Relaxed structures from a DFT study of the reaction Ge2H6(g) → GeH3* + GeH3* (dissociative adsorption) at two neighbouring atoms of a step's edge (bare Si and bare Si) on otherwise H-covered Si(001)-2×1 with unrebonded SB steps

They can include metastable forms and reference structures, such as a clean host or a free molecule. Learned potentials proposed many of the starting structures, and made any amorphous part.

A slab (Ge2H104Si204), relaxed in r2SCAN+rVV10 with the first 128 atoms held:
310
Lattice="15.3748 0 0 0 30.7495 0 0 0 27.5" pbc="T T F"
H 1.922 0.789 6
H 5.766 0.789 6
H 9.609 0.789 6
H 13.453 0.789 6
H 1.922 3.055 6
H 5.766 3.055 6
H 9.609 3.055 6
H 13.453 3.055 6
H 1.922 4.633 6
H 5.766 4.633 6
H 9.609 4.633 6
H 13.453 4.633 6
H 1.922 6.899 6
H 5.766 6.899 6
H 9.609 6.899 6
H 13.453 6.899 6
H 1.922 8.476 6
H 5.766 8.476 6
H 9.609 8.476 6
H 13.453 8.476 6
H 1.922 10.742 6
H 5.766 10.742 6
H 9.609 10.742 6
H 13.453 10.742 6
H 1.922 12.32 6
H 5.766 12.32 6
H 9.609 12.32 6
H 13.453 12.32 6
H 1.922 14.586 6
H 5.766 14.586 6
H 9.609 14.586 6
H 13.453 14.586 6
H 1.922 16.164 6
H 5.766 16.164 6
H 9.609 16.164 6
H 13.453 16.164 6
H 1.922 18.43 6
H 5.766 18.43 6
H 9.609 18.43 6
H 13.453 18.43 6
H 1.922 20.007 6
H 5.766 20.007 6
H 9.609 20.007 6
H 13.453 20.007 6
H 1.922 22.273 6
H 5.766 22.273 6
H 9.609 22.273 6
H 13.453 22.273 6
H 1.922 23.851 6
H 5.766 23.851 6
H 9.609 23.851 6
H 13.453 23.851 6
H 1.922 26.117 6
H 5.766 26.117 6
H 9.609 26.117 6
H 13.453 26.117 6
H 1.922 27.695 6
H 5.766 27.695 6
H 9.609 27.695 6
H 13.453 27.695 6
H 1.922 29.961 6
H 5.766 29.961 6
H 9.609 29.961 6
H 13.453 29.961 6
Si 1.922 1.922 6.968
Si 5.766 1.922 6.968
Si 9.609 1.922 6.968
Si 13.453 1.922 6.968
Si 1.922 5.766 6.968
Si 5.766 5.766 6.968
Si 9.609 5.766 6.968
Si 13.453 5.766 6.968
Si 1.922 9.609 6.968
Si 5.766 9.609 6.968
Si 9.609 9.609 6.968
Si 13.453 9.609 6.968
Si 1.922 13.453 6.968
Si 5.766 13.453 6.968
Si 9.609 13.453 6.968
Si 13.453 13.453 6.968
Si 1.922 17.297 6.968
Si 5.766 17.297 6.968
Si 9.609 17.297 6.968
Si 13.453 17.297 6.968
Si 1.922 21.14 6.968
Si 5.766 21.14 6.968
Si 9.609 21.14 6.968
Si 13.453 21.14 6.968
Si 1.922 24.984 6.968
Si 5.766 24.984 6.968
Si 9.609 24.984 6.968
Si 13.453 24.984 6.968
Si 1.922 28.828 6.968
Si 5.766 28.828 6.968
Si 9.609 28.828 6.968
Si 13.453 28.828 6.968
Si 0 1.922 8.327
Si 3.844 1.922 8.327
Si 7.687 1.922 8.327
Si 11.531 1.922 8.327
Si 0 5.766 8.327
Si 3.844 5.766 8.327
Si 7.687 5.766 8.327
Si 11.531 5.766 8.327
Si 0 9.609 8.327
Si 3.844 9.609 8.327
Si 7.687 9.609 8.327
Si 11.531 9.609 8.327
Si 0 13.453 8.327
Si 3.844 13.453 8.327
Si 7.687 13.453 8.327
Si 11.531 13.453 8.327
Si 0 17.297 8.327
Si 3.844 17.297 8.327
Si 7.687 17.297 8.327
Si 11.531 17.297 8.327
Si 0 21.14 8.327
Si 3.844 21.14 8.327
Si 7.687 21.14 8.327
Si 11.531 21.14 8.327
Si 0 24.984 8.327
Si 3.844 24.984 8.327
Si 7.687 24.984 8.327
Si 11.531 24.984 8.327
Si 0 28.828 8.327
Si 3.844 28.828 8.327
Si 7.687 28.828 8.327
Si 11.531 28.828 8.327
Si 0 0.002 9.624
Si 3.843 0.001 9.624
Si 7.688 0.001 9.624
Si 11.531 0.002 9.624
Si 3.835 7.684 9.62
Si 7.689 7.686 9.624
Si 11.532 7.686 9.623
Si 15.37 7.686 9.625
Si 0 3.843 9.744
Si 3.838 3.842 9.742
Si 7.688 3.842 9.743
Si 11.533 3.842 9.741
Si 3.853 11.514 9.715
Si 7.682 11.518 9.716
Si 11.552 11.511 9.72
Si 15.344 11.516 9.721
Si 3.858 15.368 9.69
Si 7.677 15.368 9.69
Si 11.558 15.37 9.694
Si 15.343 15.369 9.691
Si 3.876 19.22 9.681
Si 7.655 19.219 9.68
Si 11.573 19.222 9.676
Si 15.343 19.22 9.679
Si 3.864 23.066 9.686
Si 7.669 23.066 9.686
Si 11.553 23.066 9.685
Si 15.356 23.066 9.685
Si 3.861 26.924 9.714
Si 7.671 26.924 9.714
Si 11.549 26.924 9.713
Si 15.358 26.924 9.714
Si 1.922 0.02 10.932
Si 5.765 0.003 10.932
Si 9.609 0.02 10.932
Si 13.453 0.007 10.932
Si 1.917 7.667 10.933
Si 5.758 7.667 10.919
Si 9.612 7.669 10.933
Si 13.45 7.687 10.937
Si 9.616 19.232 10.94
Si 1.915 15.326 10.995
Si 9.61 15.323 11.01
Si 1.922 19.218 10.953
Si 1.923 23.109 10.994
Si 9.612 23.114 10.993
Si 5.76 3.832 11.141
Si 9.613 3.836 11.145
Si 1.914 11.445 11.054
Si 5.769 11.498 11.127
Si 9.613 11.457 11.065
Si 5.775 15.391 11.1
Si 13.449 15.359 11.123
Si 5.764 19.223 11.12
Si 13.458 19.221 11.121
Si 5.767 23.052 11.099
Si 13.455 23.054 11.099
Si 5.766 26.919 11.139
Si 13.454 26.92 11.139
Si 1.922 26.994 11.052
Si 9.61 26.996 11.05
Si 1.92 3.842 11.153
Si 13.453 3.844 11.151
Si 13.446 11.546 11.165
Si 9.631 17.305 12.249
Si 1.899 13.383 12.34
Si 1.919 17.286 12.267
Si 1.923 21.15 12.267
Si 9.614 21.156 12.265
Si 1.923 25.055 12.334
Si 9.612 25.059 12.332
Si 1.921 1.83 12.416
Si 5.764 1.821 12.41
Si 9.61 1.83 12.415
Si 13.453 1.826 12.411
Si 5.753 5.846 12.395
Si 9.62 5.846 12.402
Si 1.916 5.855 12.415
Si 13.45 5.862 12.41
Si 1.914 9.488 12.401
Si 5.753 9.485 12.393
Si 9.616 9.491 12.405
Si 13.445 9.513 12.409
Si 9.775 13.372 12.387
Si 1.921 28.949 12.399
Si 5.765 28.933 12.408
Si 9.61 28.949 12.399
Si 13.453 28.935 12.407
Si 5.731 13.453 12.493
Si 5.762 17.303 12.521
Si 13.453 17.296 12.507
Si 5.767 21.145 12.522
Si 13.455 21.145 12.518
Si 5.767 24.957 12.495
Si 13.455 24.958 12.494
Si 13.351 13.483 12.568
Si -0.001 1.21 13.628
Si 3.844 1.209 13.628
Si 7.687 1.21 13.627
Si 11.532 1.21 13.628
Si 7.684 6.435 13.596
Si 3.841 6.469 13.625
Si 11.531 6.474 13.629
Si 15.37 6.478 13.629
Si 7.678 8.833 13.576
Si 3.837 8.88 13.62
Si 11.532 8.888 13.634
Si 15.366 8.89 13.625
Si 7.812 13.705 13.586
Si 0 29.548 13.624
Si 3.843 29.547 13.624
Si 7.688 29.548 13.623
Si 11.531 29.548 13.623
Si 7.81 17.364 13.723
Si 0.03 13.478 13.76
Si 3.748 13.482 13.785
Si 0.105 17.299 13.757
Si 3.73 17.3 13.762
Si 11.432 17.293 13.752
Si 0.112 21.14 13.76
Si 3.734 21.141 13.761
Si 11.425 21.145 13.76
Si 7.803 21.16 13.758
Si 0.072 24.959 13.768
Si 3.774 24.958 13.768
Si 7.76 24.97 13.766
Si 11.463 24.964 13.766
Si 11.461 13.202 14.009
H 0.088 12.272 14.648
H 0.09 26.176 14.639
H 3.757 26.175 14.64
H 7.775 26.193 14.629
H 11.447 26.183 14.635
H 3.75 12.262 14.652
H 7.966 12.433 14.755
Si 10.889 15.326 14.918
Si 8.479 15.486 14.949
H 3.848 1.738 15.025
H 7.683 1.739 15.023
H 11.534 1.739 15.024
H 15.371 1.739 15.025
H 3.85 5.941 15.022
H 7.678 5.935 15.003
H 11.528 5.933 15.022
H 15.369 5.947 15.025
H 7.636 9.282 14.994
H 0.008 9.416 15.021
H 3.847 9.413 15.016
H 11.523 9.406 15.034
Si 0.699 15.382 14.987
Si 3.112 15.397 15.002
Si 0.716 19.218 14.976
Si 3.123 19.221 14.979
Si 10.829 19.217 14.971
Si 8.423 19.251 14.979
Si 0.717 23.05 14.995
Si 3.128 23.051 14.996
Si 8.408 23.067 14.995
Si 10.819 23.057 14.993
H 0.008 29.019 15.019
H 3.835 29.017 15.019
H 7.696 29.02 15.019
H 11.523 29.019 15.019
H 9.397 10.753 15.831
Ge 8.3 11.734 16.204
H 7.831 15.423 16.294
H 11.333 15.494 16.339
H 6.955 11.043 16.409
H 0.174 15.413 16.384
H 3.653 15.41 16.394
H 0.182 19.22 16.37
H 3.662 19.219 16.372
H 7.872 19.223 16.367
H 11.358 19.226 16.367
H 0.181 23.032 16.388
H 3.664 23.032 16.389
H 7.871 23.041 16.387
H 11.354 23.039 16.387
H 9.979 14.129 17.744
Ge 8.814 13.206 18.033
H 7.567 13.973 18.434
H 9.181 12.217 19.138

A slab (Ge2H104Si204), relaxed in r2SCAN+rVV10 with the first 128 atoms held:
310
Lattice="15.3748 0 0 0 30.7495 0 0 0 27.5" pbc="T T F"
H 1.922 0.789 6
H 5.766 0.789 6
H 9.609 0.789 6
H 13.453 0.789 6
H 1.922 3.055 6
H 5.766 3.055 6
H 9.609 3.055 6
H 13.453 3.055 6
H 1.922 4.633 6
H 5.766 4.633 6
H 9.609 4.633 6
H 13.453 4.633 6
H 1.922 6.899 6
H 5.766 6.899 6
H 9.609 6.899 6
H 13.453 6.899 6
H 1.922 8.476 6
H 5.766 8.476 6
H 9.609 8.476 6
H 13.453 8.476 6
H 1.922 10.742 6
H 5.766 10.742 6
H 9.609 10.742 6
H 13.453 10.742 6
H 1.922 12.32 6
H 5.766 12.32 6
H 9.609 12.32 6
H 13.453 12.32 6
H 1.922 14.586 6
H 5.766 14.586 6
H 9.609 14.586 6
H 13.453 14.586 6
H 1.922 16.164 6
H 5.766 16.164 6
H 9.609 16.164 6
H 13.453 16.164 6
H 1.922 18.43 6
H 5.766 18.43 6
H 9.609 18.43 6
H 13.453 18.43 6
H 1.922 20.007 6
H 5.766 20.007 6
H 9.609 20.007 6
H 13.453 20.007 6
H 1.922 22.273 6
H 5.766 22.273 6
H 9.609 22.273 6
H 13.453 22.273 6
H 1.922 23.851 6
H 5.766 23.851 6
H 9.609 23.851 6
H 13.453 23.851 6
H 1.922 26.117 6
H 5.766 26.117 6
H 9.609 26.117 6
H 13.453 26.117 6
H 1.922 27.695 6
H 5.766 27.695 6
H 9.609 27.695 6
H 13.453 27.695 6
H 1.922 29.961 6
H 5.766 29.961 6
H 9.609 29.961 6
H 13.453 29.961 6
Si 1.922 1.922 6.968
Si 5.766 1.922 6.968
Si 9.609 1.922 6.968
Si 13.453 1.922 6.968
Si 1.922 5.766 6.968
Si 5.766 5.766 6.968
Si 9.609 5.766 6.968
Si 13.453 5.766 6.968
Si 1.922 9.609 6.968
Si 5.766 9.609 6.968
Si 9.609 9.609 6.968
Si 13.453 9.609 6.968
Si 1.922 13.453 6.968
Si 5.766 13.453 6.968
Si 9.609 13.453 6.968
Si 13.453 13.453 6.968
Si 1.922 17.297 6.968
Si 5.766 17.297 6.968
Si 9.609 17.297 6.968
Si 13.453 17.297 6.968
Si 1.922 21.14 6.968
Si 5.766 21.14 6.968
Si 9.609 21.14 6.968
Si 13.453 21.14 6.968
Si 1.922 24.984 6.968
Si 5.766 24.984 6.968
Si 9.609 24.984 6.968
Si 13.453 24.984 6.968
Si 1.922 28.828 6.968
Si 5.766 28.828 6.968
Si 9.609 28.828 6.968
Si 13.453 28.828 6.968
Si 0 1.922 8.327
Si 3.844 1.922 8.327
Si 7.687 1.922 8.327
Si 11.531 1.922 8.327
Si 0 5.766 8.327
Si 3.844 5.766 8.327
Si 7.687 5.766 8.327
Si 11.531 5.766 8.327
Si 0 9.609 8.327
Si 3.844 9.609 8.327
Si 7.687 9.609 8.327
Si 11.531 9.609 8.327
Si 0 13.453 8.327
Si 3.844 13.453 8.327
Si 7.687 13.453 8.327
Si 11.531 13.453 8.327
Si 0 17.297 8.327
Si 3.844 17.297 8.327
Si 7.687 17.297 8.327
Si 11.531 17.297 8.327
Si 0 21.14 8.327
Si 3.844 21.14 8.327
Si 7.687 21.14 8.327
Si 11.531 21.14 8.327
Si 0 24.984 8.327
Si 3.844 24.984 8.327
Si 7.687 24.984 8.327
Si 11.531 24.984 8.327
Si 0 28.828 8.327
Si 3.844 28.828 8.327
Si 7.687 28.828 8.327
Si 11.531 28.828 8.327
Si 0 0.002 9.624
Si 3.844 0.001 9.624
Si 7.688 0.001 9.624
Si 11.532 0.001 9.624
Si -0.001 7.686 9.625
Si 3.842 7.686 9.623
Si 7.692 7.685 9.624
Si 11.54 7.685 9.62
Si 0.001 3.843 9.744
Si 3.84 3.842 9.742
Si 7.69 3.842 9.743
Si 11.536 3.841 9.741
Si 3.856 11.513 9.718
Si 7.68 11.518 9.718
Si 11.552 11.511 9.719
Si 15.346 11.516 9.72
Si 3.852 15.371 9.687
Si 7.673 15.368 9.691
Si 11.551 15.368 9.697
Si 15.338 15.37 9.689
Si 3.877 19.219 9.681
Si 7.654 19.219 9.682
Si 11.569 19.222 9.675
Si 15.341 19.221 9.677
Si 3.865 23.066 9.687
Si 7.669 23.065 9.687
Si 11.552 23.066 9.685
Si 15.355 23.066 9.685
Si 3.861 26.924 9.714
Si 7.671 26.924 9.714
Si 11.549 26.924 9.714
Si 15.358 26.924 9.714
Si 1.922 0.021 10.932
Si 5.766 0.004 10.932
Si 9.61 0.018 10.932
Si 13.453 0.006 10.932
Si 1.922 7.667 10.932
Si 5.766 7.674 10.928
Si 9.62 7.661 10.924
Si 13.455 7.687 10.938
Si 1.92 19.222 10.949
Si 9.615 19.225 10.943
Si 1.909 15.328 10.993
Si 9.601 15.312 11.019
Si 1.922 23.111 10.994
Si 9.611 23.111 10.994
Si 5.763 3.833 11.142
Si 9.616 3.833 11.143
Si 1.916 11.447 11.055
Si 5.77 11.502 11.139
Si 9.612 11.455 11.063
Si 5.762 15.398 11.093
Si 13.445 15.359 11.119
Si 5.765 19.221 11.124
Si 13.455 19.224 11.116
Si 5.767 23.052 11.1
Si 13.454 23.054 11.098
Si 5.766 26.918 11.14
Si 13.454 26.92 11.139
Si 1.922 26.994 11.051
Si 9.61 26.994 11.051
Si 1.921 3.843 11.153
Si 13.455 3.843 11.15
Si 13.447 11.543 11.16
Si 1.89 13.386 12.34
Si 1.913 17.291 12.262
Si 9.631 17.297 12.253
Si 1.922 21.152 12.266
Si 9.614 21.153 12.266
Si 1.923 25.056 12.334
Si 9.611 25.056 12.333
Si 1.922 1.831 12.416
Si 5.765 1.822 12.41
Si 9.611 1.828 12.415
Si 13.454 1.826 12.411
Si 5.76 5.847 12.398
Si 9.628 5.841 12.398
Si 1.92 5.855 12.415
Si 13.455 5.861 12.409
Si 1.92 9.488 12.4
Si 5.77 9.488 12.415
Si 9.632 9.483 12.388
Si 13.45 9.513 12.41
Si 9.772 13.359 12.402
Si 1.922 28.949 12.399
Si 5.766 28.933 12.408
Si 9.61 28.948 12.4
Si 13.454 28.935 12.407
Si 5.718 13.474 12.487
Si 5.762 17.299 12.526
Si 13.445 17.299 12.498
Si 5.767 21.144 12.524
Si 13.453 21.145 12.516
Si 5.767 24.957 12.496
Si 13.454 24.958 12.494
Si 13.339 13.479 12.556
Si -0.001 1.21 13.628
Si 3.844 1.209 13.628
Si 7.688 1.21 13.627
Si 11.533 1.209 13.628
Si 7.696 6.431 13.596
Si -0.001 6.478 13.629
Si 3.846 6.467 13.626
Si 11.536 6.473 13.628
Si 7.713 8.828 13.579
Si 3.841 8.879 13.623
Si 11.537 8.887 13.634
Si 15.372 8.891 13.624
Si 7.789 13.71 13.596
Si 0.001 29.548 13.624
Si 3.843 29.547 13.624
Si 7.688 29.548 13.623
Si 11.531 29.548 13.624
Si 0.013 13.476 13.749
Si 0.094 17.309 13.744
Si 7.814 17.351 13.733
Si 3.736 13.499 13.79
Si 3.722 17.308 13.758
Si 11.433 17.28 13.756
Si 0.109 21.144 13.757
Si 3.732 21.144 13.761
Si 11.425 21.139 13.76
Si 7.803 21.155 13.759
Si 0.072 24.961 13.767
Si 3.774 24.96 13.768
Si 7.761 24.967 13.767
Si 11.463 24.961 13.767
Si 11.469 13.173 14.015
H 0.076 12.277 14.646
H 0.089 26.178 14.638
H 3.757 26.177 14.639
H 7.776 26.188 14.632
H 11.446 26.179 14.637
H 3.736 12.282 14.665
H 7.884 12.386 14.689
Si 10.911 15.301 14.92
H 3.848 1.738 15.025
H 7.685 1.739 15.023
H 11.534 1.738 15.024
H 15.372 1.738 15.025
H 0 5.948 15.025
H 3.853 5.941 15.023
H 7.692 5.927 15.002
H 11.531 5.928 15.019
H 7.748 9.277 14.999
H 0.014 9.416 15.021
H 3.838 9.408 15.021
H 11.513 9.406 15.031
Si 0.664 15.388 14.969
Si 3.069 15.415 14.993
Si 8.513 15.476 14.959
Si 0.709 19.22 14.973
Si 3.116 19.226 14.978
Si 8.425 19.245 14.98
Si 10.831 19.208 14.97
Si 0.715 23.053 14.994
Si 3.126 23.053 14.996
Si 8.409 23.063 14.995
Si 10.82 23.052 14.993
H 0.008 29.019 15.019
H 3.836 29.018 15.019
H 7.696 29.02 15.019
H 11.524 29.018 15.019
H 6.013 11.002 15.381
Ge 7.111 11.833 16.031
H 7.926 15.44 16.329
H 11.335 15.462 16.348
H 0.145 15.421 16.368
H 3.562 15.449 16.4
H 0.173 19.22 16.366
H 3.655 19.218 16.371
H 7.875 19.221 16.369
H 11.36 19.221 16.366
H 0.179 23.033 16.387
H 3.662 23.034 16.389
H 7.872 23.038 16.388
H 11.355 23.036 16.387
H 8.238 10.978 16.592
H 5.585 14.616 16.804
Ge 6.277 13.496 17.548
H 5.27 12.714 18.388
H 7.409 14.004 18.422

A slab (Ge2H104Si204, net moment 2 μB), relaxed in r2SCAN+rVV10 with the first 128 atoms held:
310
Lattice="15.3748 0 0 0 30.7495 0 0 0 27.5" pbc="T T F"
H 1.922 0.789 6
H 5.766 0.789 6
H 9.609 0.789 6
H 13.453 0.789 6
H 1.922 3.055 6
H 5.766 3.055 6
H 9.609 3.055 6
H 13.453 3.055 6
H 1.922 4.633 6
H 5.766 4.633 6
H 9.609 4.633 6
H 13.453 4.633 6
H 1.922 6.899 6
H 5.766 6.899 6
H 9.609 6.899 6
H 13.453 6.899 6
H 1.922 8.476 6
H 5.766 8.476 6
H 9.609 8.476 6
H 13.453 8.476 6
H 1.922 10.742 6
H 5.766 10.742 6
H 9.609 10.742 6
H 13.453 10.742 6
H 1.922 12.32 6
H 5.766 12.32 6
H 9.609 12.32 6
H 13.453 12.32 6
H 1.922 14.586 6
H 5.766 14.586 6
H 9.609 14.586 6
H 13.453 14.586 6
H 1.922 16.164 6
H 5.766 16.164 6
H 9.609 16.164 6
H 13.453 16.164 6
H 1.922 18.43 6
H 5.766 18.43 6
H 9.609 18.43 6
H 13.453 18.43 6
H 1.922 20.007 6
H 5.766 20.007 6
H 9.609 20.007 6
H 13.453 20.007 6
H 1.922 22.273 6
H 5.766 22.273 6
H 9.609 22.273 6
H 13.453 22.273 6
H 1.922 23.851 6
H 5.766 23.851 6
H 9.609 23.851 6
H 13.453 23.851 6
H 1.922 26.117 6
H 5.766 26.117 6
H 9.609 26.117 6
H 13.453 26.117 6
H 1.922 27.695 6
H 5.766 27.695 6
H 9.609 27.695 6
H 13.453 27.695 6
H 1.922 29.961 6
H 5.766 29.961 6
H 9.609 29.961 6
H 13.453 29.961 6
Si 1.922 1.922 6.968
Si 5.766 1.922 6.968
Si 9.609 1.922 6.968
Si 13.453 1.922 6.968
Si 1.922 5.766 6.968
Si 5.766 5.766 6.968
Si 9.609 5.766 6.968
Si 13.453 5.766 6.968
Si 1.922 9.609 6.968
Si 5.766 9.609 6.968
Si 9.609 9.609 6.968
Si 13.453 9.609 6.968
Si 1.922 13.453 6.968
Si 5.766 13.453 6.968
Si 9.609 13.453 6.968
Si 13.453 13.453 6.968
Si 1.922 17.297 6.968
Si 5.766 17.297 6.968
Si 9.609 17.297 6.968
Si 13.453 17.297 6.968
Si 1.922 21.14 6.968
Si 5.766 21.14 6.968
Si 9.609 21.14 6.968
Si 13.453 21.14 6.968
Si 1.922 24.984 6.968
Si 5.766 24.984 6.968
Si 9.609 24.984 6.968
Si 13.453 24.984 6.968
Si 1.922 28.828 6.968
Si 5.766 28.828 6.968
Si 9.609 28.828 6.968
Si 13.453 28.828 6.968
Si 0 1.922 8.327
Si 3.844 1.922 8.327
Si 7.687 1.922 8.327
Si 11.531 1.922 8.327
Si 0 5.766 8.327
Si 3.844 5.766 8.327
Si 7.687 5.766 8.327
Si 11.531 5.766 8.327
Si 0 9.609 8.327
Si 3.844 9.609 8.327
Si 7.687 9.609 8.327
Si 11.531 9.609 8.327
Si 0 13.453 8.327
Si 3.844 13.453 8.327
Si 7.687 13.453 8.327
Si 11.531 13.453 8.327
Si 0 17.297 8.327
Si 3.844 17.297 8.327
Si 7.687 17.297 8.327
Si 11.531 17.297 8.327
Si 0 21.14 8.327
Si 3.844 21.14 8.327
Si 7.687 21.14 8.327
Si 11.531 21.14 8.327
Si 0 24.984 8.327
Si 3.844 24.984 8.327
Si 7.687 24.984 8.327
Si 11.531 24.984 8.327
Si 0 28.828 8.327
Si 3.844 28.828 8.327
Si 7.687 28.828 8.327
Si 11.531 28.828 8.327
Si 0 0.002 9.624
Si 3.844 0.002 9.624
Si 7.688 0.001 9.624
Si 11.531 0.002 9.624
Si 0.001 7.686 9.624
Si 3.844 7.686 9.625
Si 7.688 7.686 9.626
Si 11.532 7.686 9.624
Si 0.001 3.844 9.745
Si 3.842 3.843 9.744
Si 7.689 3.843 9.745
Si 11.532 3.843 9.744
Si 3.862 11.513 9.717
Si 7.671 11.514 9.717
Si 11.546 11.513 9.716
Si 15.358 11.514 9.715
Si 3.86 15.373 9.683
Si 7.662 15.37 9.687
Si 11.556 15.371 9.685
Si 15.355 15.373 9.683
Si 3.878 19.218 9.683
Si 7.654 19.217 9.683
Si 11.565 19.218 9.683
Si 15.341 19.218 9.683
Si 3.864 23.065 9.686
Si 7.667 23.065 9.686
Si 11.552 23.065 9.686
Si 15.355 23.065 9.686
Si 3.861 26.923 9.714
Si 7.67 26.923 9.714
Si 11.548 26.923 9.714
Si 15.358 26.923 9.714
Si 1.922 0.021 10.932
Si 5.766 0.005 10.932
Si 9.609 0.019 10.932
Si 13.453 0.006 10.932
Si 1.922 7.667 10.932
Si 5.766 7.68 10.935
Si 9.611 7.666 10.933
Si 13.454 7.68 10.932
Si 1.919 15.332 10.99
Si 9.611 15.329 10.985
Si 1.922 19.219 10.954
Si 9.61 19.215 10.956
Si 1.922 23.109 10.995
Si 9.609 23.109 10.993
Si 5.764 3.839 11.147
Si 9.612 3.839 11.15
Si 1.922 11.445 11.054
Si 9.608 11.439 11.057
Si 5.768 11.511 11.147
Si 13.452 11.515 11.141
Si 5.759 15.385 11.1
Si 13.455 15.386 11.1
Si 5.766 19.216 11.126
Si 13.453 19.217 11.126
Si 5.765 23.051 11.1
Si 13.453 23.051 11.1
Si 5.765 26.918 11.14
Si 13.453 26.919 11.14
Si 1.922 26.994 11.052
Si 9.609 26.993 11.051
Si 1.922 3.843 11.153
Si 13.453 3.843 11.151
Si 1.918 13.39 12.328
Si 9.616 13.379 12.337
Si 1.922 17.287 12.269
Si 9.611 17.28 12.27
Si 1.922 21.151 12.268
Si 9.61 21.15 12.267
Si 1.922 25.055 12.334
Si 9.609 25.054 12.333
Si 1.922 1.831 12.416
Si 5.765 1.824 12.411
Si 9.61 1.829 12.416
Si 13.453 1.825 12.411
Si 9.615 5.85 12.411
Si 1.922 5.856 12.416
Si 5.762 5.855 12.407
Si 13.454 5.861 12.412
Si 1.923 9.488 12.4
Si 5.767 9.497 12.42
Si 9.611 9.485 12.405
Si 13.453 9.501 12.408
Si 1.922 28.949 12.399
Si 5.766 28.934 12.408
Si 9.609 28.948 12.399
Si 13.453 28.934 12.407
Si 5.752 13.475 12.501
Si 13.455 13.476 12.5
Si 5.765 17.291 12.525
Si 13.452 17.292 12.525
Si 5.765 21.142 12.522
Si 13.453 21.142 12.522
Si 5.765 24.956 12.496
Si 13.453 24.956 12.495
Si -0.001 1.21 13.629
Si 3.844 1.209 13.628
Si 7.687 1.21 13.628
Si 11.532 1.209 13.628
Si 0 6.477 13.629
Si 3.844 6.472 13.629
Si 7.688 6.454 13.618
Si 11.533 6.477 13.63
Si 0.001 8.888 13.624
Si 3.841 8.884 13.629
Si 7.693 8.86 13.62
Si 11.533 8.89 13.628
Si 0.001 29.548 13.624
Si 3.843 29.548 13.624
Si 7.688 29.548 13.624
Si 11.531 29.547 13.624
Si 11.461 13.528 13.744
Si 7.758 13.562 13.717
Si 0.073 13.481 13.771
Si 3.758 13.481 13.773
Si 0.111 17.298 13.763
Si 3.732 17.297 13.764
Si 7.8 17.307 13.761
Si 11.42 17.299 13.765
Si 0.111 21.14 13.761
Si 3.733 21.139 13.762
Si 7.798 21.147 13.76
Si 11.421 21.144 13.76
Si 0.071 24.957 13.768
Si 3.773 24.957 13.769
Si 7.759 24.961 13.767
Si 11.46 24.96 13.767
H 0.098 12.261 14.639
H 3.708 12.258 14.633
H 0.087 26.174 14.64
H 3.757 26.174 14.64
H 7.775 26.181 14.635
H 11.444 26.179 14.636
H 3.848 1.738 15.025
H 7.684 1.738 15.024
H 11.534 1.738 15.025
H 15.371 1.738 15.025
H 3.848 5.942 15.025
H 7.686 5.931 15.017
H 11.534 5.947 15.026
H 15.373 5.948 15.025
H 7.712 9.344 15.031
H 0.008 9.418 15.02
H 3.827 9.41 15.026
H 11.529 9.42 15.023
Si 0.714 15.389 15
Si 3.124 15.389 15.003
Si 8.409 15.401 15.008
Si 10.813 15.389 15.011
Si 0.718 19.219 14.98
Si 3.125 19.219 14.98
Si 8.407 19.229 14.979
Si 10.813 19.225 14.98
Si 0.716 23.05 14.996
Si 3.128 23.05 14.996
Si 8.404 23.055 14.996
Si 10.815 23.054 14.996
H 0.008 29.018 15.019
H 3.836 29.018 15.019
H 7.695 29.018 15.019
H 11.524 29.018 15.019
H 5.954 11.191 15.316
H 9.499 11.377 15.347
H 0.174 15.407 16.391
H 3.662 15.406 16.395
H 7.852 15.415 16.392
H 11.356 15.415 16.401
H 0.181 19.22 16.373
H 3.662 19.219 16.373
H 7.868 19.225 16.372
H 11.35 19.224 16.373
H 0.18 23.032 16.389
H 3.663 23.031 16.389
H 7.867 23.034 16.388
H 11.352 23.033 16.388
Ge 6.48 11.802 16.61
Ge 8.887 11.697 16.708
H 5.991 13.247 16.685
H 9.454 13.037 17.173
H 9.328 10.619 17.697
H 5.875 11.029 17.781
